Hf2CoNiSi2Ge2 (Pm) by DFT (LDA) (remark: doubtful: it includes the strain energy of another functional's geometry) -> ΔH_mix relative to Hf2CoNiSi4 (Pm) and Hf2CoNiGe4 (Pm) 14.34 meV atom⁻¹